Formula  Space group  System  Theory  Cleavage energy [J/m²]
ZrSnS$_{2}$Se$_{2}$  Pm, no. 6  freestanding sheet, thickness of 2 layers  PBE+D3(BJ)  0.4